LDA predicts that BiVS4 (P-6m2) (+1.6% uniaxial strain along [11-20]) has a density of states within about 0.2 eV of the Fermi energy of 0.821 states/eV per atom, an electron spin polarization in an energy window around E_F of -27.19 % and a maximum local spin moment of 0.573 μB.
PW91 predicts that Ag2Bi (P6/mmm) has a density of states within about 0.2 eV of the Fermi energy of 0.411 states/eV per atom and a Fermi-surface average of v_F of 8.494 10⁵ m/s.
PBE+SOC gives Ti2SiGe (Pmmm) (shear strain of +3% between the [010] and [001] directions) a density of states within about 0.2 eV of the Fermi energy of 0.556 states/eV per atom.
SCAN predicts that Mn3Co3Sn2 (P4mm) (remark: not the ground state) has a density of states within about 0.2 eV of the Fermi energy of 0.787 states/eV per atom, an electron spin polarization in an energy window around E_F of -45.45 % and a maximum local spin moment of 3.256 μB.
LDA predicts that Ti2CS2 (I4/mmm) (at p = 8 GPa) (remark: doubtful) has a density of states within about 0.2 eV of the Fermi energy of 0.299 states/eV per atom.
r2SCAN predicts that VMoGe2Si2 (F222) has a density of states within about 0.2 eV of the Fermi energy of 0.523 states/eV per atom.
PBE predicts that NiAs-type PdSb (using the TiSb cell parameters) has a density of states within about 0.2 eV of the Fermi energy of 0.474 states/eV per atom and a Fermi-surface average of v_F of 8.114 10⁵ m/s.
PBE gives InYAs2N4 (Pmm2) (using the InYAl2N4 cell parameters) (remark: doubtful) a density of states within about 0.2 eV of the Fermi energy of 0.151 states/eV per atom.
RPBE predicts that Sr2HfMnO6 (P4/mmm) (+2.4% biaxial strain parallel to (001)) (remark: not the ground state; doubtful) has a density of states within about 0.2 eV of the Fermi energy of 0.208 states/eV per atom and an electron spin polarization in an energy window around E_F of 82.56 %.
TPSS predicts that Pb2ZnTe3 (I4/mmm) (remark: doubtful) has a density of states within about 0.2 eV of the Fermi energy of 0.070 states/eV per atom.
PBE predicts that Ti4VCN4 (Immm) (+1.6% (001) biaxial strain, out-of-plane dimension fixed) has a density of states within about 0.2 eV of the Fermi energy of 0.509 states/eV per atom.
r2SCAN predicts that Au3CuSn4 (C2/m) (-1% biaxial strain in the (001) plane) has a density of states within about 0.2 eV of the Fermi energy of 0.319 states/eV per atom, a strain energy of 1.694 meV/atom and a ⟨σ_∥⟩ (tension positive) of -1.139 GPa.
WC gives Ag5NiSn2 (Pmm2) (at p = 12 GPa) a density of states within about 0.2 eV of the Fermi energy of 0.315 states/eV per atom.
PBEsol predicts that L21 MnNi2Ge (uniaxial [001] strain of -1.5%) has a density of states within about 0.2 eV of the Fermi energy of 0.661 states/eV per atom, a Fermi-surface average of v_F of 4.010 10⁵ m/s, an electron spin polarization in an energy window around E_F of -25.38 %, a maximum local spin moment of 3.244 μB, a strain energy of 0.030 meV/atom and a uniaxial stress σ (positive in tension) of -0.057 GPa.
PBE predicts that Pt2AgCu5 (Cmmm) (-0.75% biaxial strain in the (010) plane) (remark: doubtful) has a density of states within about 0.2 eV of the Fermi energy of 0.369 states/eV per atom.
PBEsol gives CrNbCSi (R3m) (+2% (0001) biaxial strain, out-of-plane dimension fixed) a density of states within about 0.2 eV of the Fermi energy of 0.886 states/eV per atom, a Fermi-surface average of v_F of 2.581 10⁵ m/s, an electron spin polarization in an energy window around E_F of -10.65 %, a maximum local spin moment of 0.562 μB, a strain energy of 11.88 meV/atom and a ⟨σ_∥⟩ (tension positive) of 7.761 GPa.
PBEsol predicts that SrRuS3 (Imma) has a density of states within about 0.2 eV of the Fermi energy of 0.871 states/eV per atom, an electron spin polarization in an energy window around E_F of -19.95 % and a maximum local spin moment of 0.795 μB.
BLYP gives Ru6PtNi (P-6m2) a density of states within about 0.2 eV of the Fermi energy of 1.222 states/eV per atom.
LDA (VWN) predicts that CoAl (R-3m) (+2% biaxial strain in the (0001) plane, other dimensions held) has a density of states within about 0.2 eV of the Fermi energy of 0.944 states/eV per atom, a Fermi-surface average of v_F of 3.365 10⁵ m/s, an electron spin polarization in an energy window around E_F of -21.51 % and a maximum local spin moment of 0.577 μB.
revTPSS predicts that MoZrN2 (P4/mmm) has a density of states within about 0.2 eV of the Fermi energy of 0.619 states/eV per atom and a Fermi-surface average of v_F of 4.853 10⁵ m/s.
vdW-DF-cx gives La2CuAl (P4/mmm) (uniaxial [001] strain of -1.5%) a density of states within about 0.2 eV of the Fermi energy of 0.884 states/eV per atom, a Fermi-surface average of v_F of 3.203 10⁵ m/s, a strain energy of 0.824 meV/atom and a uniaxial stress σ (positive in tension) of -0.633 GPa.
PBE+D3(BJ) predicts that HfTaS2Se2 (Pm) (-1.5% biaxial strain parallel to (100)) has a density of states within about 0.2 eV of the Fermi energy of 0.328 states/eV per atom, a strain energy of 5.433 meV/atom and a ⟨σ_∥⟩ (tension positive) of -2.776 GPa.
r2SCAN+SOC predicts that TaNbC2 (P3m1) (using the TaNbN2 cell parameters) has a density of states within about 0.2 eV of the Fermi energy of 0.621 states/eV per atom and a Fermi-surface average of v_F of 4.095 10⁵ m/s.
PBE predicts that D022-TiGa3 (I4/mmm) has a density of states within about 0.2 eV of the Fermi energy of 0.355 states/eV per atom and a Fermi-surface average of v_F of 5.553 10⁵ m/s.
r2SCAN gives AgSn (R-3m) (using the AgAl cell parameters) a density of states within about 0.2 eV of the Fermi energy of 0.284 states/eV per atom.
r2SCAN+rVV10 predicts that PtNiTe2 (R3m) has a density of states within about 0.2 eV of the Fermi energy of 0.495 states/eV per atom and a Fermi-surface average of v_F of 7.276 10⁵ m/s.
PBEsol gives α-Sc a density of states within about 0.2 eV of the Fermi energy of 1.937 states/eV per atom and a Fermi-surface average of v_F of 2.369 10⁵ m/s.
r2SCAN gives HfNbCN (P4/mmm) a density of states within about 0.2 eV of the Fermi energy of 0.351 states/eV per atom and a Fermi-surface average of v_F of 8.032 10⁵ m/s.
PBEsol predicts that CsCuBr3 (P63/mmc) (remark: doubtful) has a density of states within about 0.2 eV of the Fermi energy of 0.846 states/eV per atom and an electron spin polarization in an energy window around E_F of -37.61 %.
PBEsol gives TiPtIr2Si4 (Pm) (+3% uniaxial strain along [001], other dimensions held) a density of states within about 0.2 eV of the Fermi energy of 0.442 states/eV per atom, a strain energy of 10.87 meV/atom and a uniaxial stress σ (positive in tension) of 7.665 GPa.
LDA predicts that NiAs-type FeTe (uniaxial [0001] strain of +0.5%) has a density of states within about 0.2 eV of the Fermi energy of 1.003 states/eV per atom, a Fermi-surface average of v_F of 2.743 10⁵ m/s, an electron spin polarization in an energy window around E_F of -38.94 % and a maximum local spin moment of 2.037 μB. When unstrained FeTe (P4/nmm) is measured, the ordered moment is 2 μB (for Fe, approximate, slightly off-stoichiometric).
r2SCAN predicts that YHg (Pm-3m) (using the CaHg cell parameters) has a density of states within about 0.2 eV of the Fermi energy of 0.742 states/eV per atom, a Fermi-surface average of v_F of 5.047 10⁵ m/s, a VRH shear modulus G of 28.47 GPa, a VRH-averaged elastic modulus E of 73.77 GPa, a C11 of 87.92 GPa and a C12 of 46.34 GPa.